Simulation summary

1. PtNi5Al6 (#65), (010) surface, 6.2 Å thin film: r2SCAN surface energy γ 1.76 J m⁻²
2. Sc7P3 (#186), neutral V_{Sc} defect (site 1 of 3), 40-atom host supercell: HSE12s DOS within ~0.4 eV of E_F 0.645 states/eV per atom
3. LiH3NI (P21), neutral H vacancy (site 2 of 3), 48-atom cell: LDA net magnetic moment of the simulation cell (spin only) 0.999 μ_B, max. atomic spin moment m_s 0.551 μ_B
4. LaNi3Zn2 (#63), (110) surface, 6.1 Å thin film: MACE-MPA-0 (machine-learned potential) surface energy γ 1.10 J m⁻²
5. Al3GaSb3As (#160): PBEsol aggregate compressional wave velocity V_P 4.710 km s⁻¹, v_t (polycrystal) 2.656 km s⁻¹, Debye temperature derived from elastic moduli 291.5 K
6. TcP3 (Pnma), (010) surface, 7.7 Å film: PBEsol electron work function 4.69 eV
7. CsRbAg6Te4 (C2/m): HISS theoretical band gap 2.85 eV
8. LiO2Cl (#138), two-dimensional structure, 2 monolayers: HSE12s theoretical band gap 4.92 eV
9. V2W (#194): r2SCAN lattice parameter along the a axis 4.925 Å, c 8.048 Å, crystal density 11.22 g/cm³, mean nearest-neighbour distance 2.577 Å, min. internuclear distance 2.417 Å
10. AgCu2In4 (#42): PBEsol theoretical band gap 0.00 eV
11. Cd2SSe (#6), neutral Li_{i} defect, 24-atom host supercell: r2SCAN max. displacement of host atoms 0.132 Å
12. monoclinic Ag2CO3, Ru_{Ag} defect, 1-in-12 replacement: HSE12s (remark: doubtful) theoretical largest E_g near the Fermi energy 1.079 eV [lab value: undoped Ag2CO3 (monoclinic, P21/m): band gap 2.5 eV]
13. Au3AgSn2 (#63): PBEsol ΔE_f -0.09 eV/atom
14. MnCr2WO8 (#65), (100) surface, 9.5 Å thin film: r2SCAN (remark: not the ground state) magnetization M 0.75 Bohr magnetons per atom
15. TiSn3S5Se3 (#1), neutral V_{S} defect (site 3 of 5), 24-atom host supercell: HSE06+D3(BJ) DOS within ~0.4 eV of E_F 0.105 states/eV per atom
16. CoNi2Se4 (C2/m), (010) surface, 5.4 Å film: PBEsol+DMFT max. long-lived d moment (PM state) 0.299 μ_B, max. instantaneous d moment 1.493 μ_B, quasiparticle mass enhancement 1.336
17. Hf6Zr2CN7 (#47), B_{N} defect (site 5 of 5), 1-in-14 replacement: PBEsol DOS within ~0.4 eV of E_F 0.255 states/eV per atom
18. TiNi6Ge6 (P6/mmm): MACE-MPA-0 (machine-learned potential) (remark: without LO-TO splitting) maximum zone-center phonon frequency (no LO-TO splitting) 340 cm⁻¹
19. Mg2CdHgZn2Te6 (#5): AM05 average volume per atom 32.7 Å³ per atom
20. HfTi5Rh8In2 (P2/m): PBEsol DOS within ~0.4 eV of E_F 0.834 states/eV per atom
21. Mg3PdZn (#12), (110) surface, 8.7 Å thin film: r2SCAN mean nearest-neighbour distance 2.672 Å, slab thickness d between the centres of the outermost atoms 7.251 Å, min. internuclear distance 2.614 Å
22. ReAl12 (#204), (001) surface, 7.5 Å thin film: HSE06 (remark: doubtful) DOS within ~0.2 eV of E_F 0.254 states/eV per atom
23. Ir2BiSbSe2 (#4): r2SCAN hole effective mass (harmonic mean over directions) 0.373 mₑ, median optical excitation energy 3.247 eV, excess enthalpy over a mechanical mixture of P213 IrBiSe and P213 IrSbSe 5.485 meV atom⁻¹
24. Hf3Ti7Ga3Sb3 (#189), neutral Sb_{i} defect, pure-element reservoirs, 32-atom supercell: r²SCAN+SOC (remark: doubtful: it includes the strain energy of another functional's geometry) ΔE_f 0.15 eV